Simulation summary

PBEsol ΔSCF on r2SCAN+rVV10 geometries gives a surface Co atom (bonded to H and 7 Si, and to C of the adsorbate; 0.4 Å below the adsorbate-free surface's top heavy atom) beside intact adsorbed MgCp2 on pristine CoSi<sub>2</sub>(111) terminated by a complete Si–Co–Si triple layer (coverage 0.91 per nm²) (remark: its lab check passed, but had no case like this; partly dissociated, with a bond stretched by over 18%) a Co 2p3/2 relative binding energy (substrate line set to zero) of -0.09 eV. RPBE ΔSCF on r2SCAN+rVV10 geometries gives a surface Co atom (bonded to 9 Co, and to Si of the adsorbate; level with the adsorbate-free surface's top heavy atom; one of 2 alike) beside the adsorbed product of the step SiMe3* → SiMe2* + Me* (earlier: SiMe3(NMe2) dissociates at its bond to NMe2) on clean Co(0001) surface (coverage 1.19 per nm²) (remark: its lab check passed, but had no case like this; the product may have lower forms; about the mean of a spin-split line) a Co 2p3/2 relative binding energy (substrate line set to zero) of -0.07 eV.